Computed values

r2SCAN gives Cs4P2Se6·4H2O (space group Pnnm) a n(Cs 5p) per atom summed over filled states of 6.0, a normalized first moment of the occupied Cs 5p projected density of states about the VBM of -8.09 eV, a n(H 1s) per atom summed over filled states of 0.4, a normalized first moment of the occupied H 1s projected density of states about the VBM of -8.21 eV, a n(P 3p) per atom summed over filled states of 2.3 and a normalized first moment of the occupied P 3p projected density of states about the VBM of -4.46 eV. r2SCAN+rVV10 gives C12H16N2O4S (space group C2) a n(N 2p) per atom summed over filled states of 4.0, a normalized first moment of the occupied N 2p projected density of states about the VBM of -6.93 eV, a n(S 3p) per atom summed over filled states of 1.2 and a normalized first moment of the occupied S 3p projected density of states about the VBM of -5.57 eV. r2SCAN+U gives CoMn2(PO4)3 (space group P-1) a n(O 2p) per atom summed over filled states of 5.1 and a normalized first moment of the occupied O 2p projected density of states about the VBM of -3.90 eV. r2SCAN predicts that LaScCo4B4 (space group P4/mmm) has a n(La 5d) per atom summed over filled states of 2.1, an occupied La 5d band center relative to the Fermi level of -2.83 eV, a n(La 4f) per atom summed over filled states of 0.2, an occupied La 4f band center relative to the Fermi level of -2.04 eV, a n(Sc 3d) per atom summed over filled states of 1.8 and an occupied Sc 3d band center relative to the Fermi level of -3.11 eV. r2SCAN+rVV10 gives Fr2RbAsI6 (space group Fm-3m) a n(Rb 4p) per atom summed over filled states of 6.0, a normalized first moment of the occupied Rb 4p projected density of states about the VBM of -9.98 eV, a n(As 4s) per atom summed over filled states of 2.0, a normalized first moment of the occupied As 4s projected density of states about the VBM of -9.74 eV, a n(As 4p) per atom summed over filled states of 2.6 and a n(I 5p) per atom summed over filled states of 5.5. r2SCAN predicts that Pd8GaSe2 (space group P-1) has a n(Pd 4d) per atom summed over filled states of 9.3, an occupied Pd 4d band center relative to the Fermi level of -2.75 eV, a n(Ga 4s) per atom summed over filled states of 1.2, an occupied Ga 4s band center relative to the Fermi level of -7.24 eV, a n(Ga 4p) per atom summed over filled states of 2.1 and an occupied Ga 4p band center relative to the Fermi level of -3.65 eV. r2SCAN+rVV10 gives AgVTe4 (space group C2/m) a n(Te 5p) per atom summed over filled states of 4.3 and an occupied Te 5p band center relative to the Fermi level of -3.13 eV. r2SCAN gives Ti4PdAg (space group P4/mmm) a n(Ti 3d) per atom summed over filled states of 2.9, an occupied Ti 3d band center relative to the Fermi level of -1.33 eV, a n(Pd 4d) per atom summed over filled states of 9.3, an occupied Pd 4d band center relative to the Fermi level of -3.73 eV, a n(Ag 4d) per atom summed over filled states of 9.8 and an occupied Ag 4d band center relative to the Fermi level of -5.37 eV.